1. ZrTa2NbN4 (P4mm): PBEsol wavenumber of the lowest-lying optical phonon at the Brillouin zone centre (negative if imaginary) 61.36 cm-1